CuRuW2 [I4/mmm, No. 139] | GGA-PBEsol | resistivity at 300 K 46.3 μΩ cm
BN [Fmm2], at 4 GPa | rev-vdW-DF2 | longest distance from B to its first shell of neighbours 1.445 Å | change in volume -7.972 %
Hf2ZrC3 [Immm, No. 71] | GGA-PBEsol (remark: without LO-TO splitting) | highest zone-center phonon frequency 635 cm⁻¹
MoWTa [P3m1, No. 156] | GGA-PBEsol | resistivity at 300 K 4.3 μΩ cm
B2NP [P-4m2], -1% uniaxial strain along [001] | r²SCAN | energy relative to the unstrained cell 1.373 meV/atom | uniaxial stress, positive in tension -4.761 GPa
marcasite FeS2 [Pnnm], at 5 GPa | GLLB-SC | hole mass (harmonic mean over directions) 0.662 m_e
Au3CsS2 [P-3m1, No. 164] | MS2 (remark: doubtful: it includes the strain energy of another functional's geometry) | formation energy -0.38 eV per atom
Cu2NbTi [P-6m2, No. 187] | r²SCAN+rVV10 (remark: doubtful) | mean Fermi velocity 2.724 10⁵ m/s